At the DFT (r2SCAN) level, potassium calcium thorium oxide (K$_{2}$CaThO$_{4}$) [P2/m] shows a minimum Th–O interatomic distance of 2.28 Å, a minimum Ca–O interatomic distance of 2.42 Å and a minimum K–O interatomic distance of 2.75 Å.
At the DFT (r2SCAN) level, EuAu$_{2}$GeSi [I4mm] shows a minimum Ge–Si interatomic distance of 2.39 Å, a minimum Au–Si interatomic distance of 2.53 Å and a minimum Eu–Ge interatomic distance of 3.31 Å.